C6* (chain) → 2 CCC* on Si-terminated CoSi₂(111), chain-C6: a chain of bare carbon atoms by r²SCAN+rVV10//rev-vdW-DF2 (remark: the same calculation in rev-vdW-DF2 missed its lab check; the surface itself rearranges; a much lower path may exist) => Ea from the adsorbed reactant 2.23 eV